Crystal	Case	Method	Remark	ε(0/-1) relative to the valence band maximum of bixbyite In₂O₃ [eV]
O interstitial near the amorphous Al₂O₃/bixbyite In₂O₃(001) interface	d = 2.7 Å from interface 2 (a-Al₂O₃ side), Al_1In_1O_1 neighbour shell at q = +2, Al_2In_2 at q = -2	HISS	one site in one model; a metastable level in HSE06; the defect moves or rebonds away from this site; not converged with the cell's size; its depth differs with its charge; the same calculation in HSE06 missed its lab check	3.28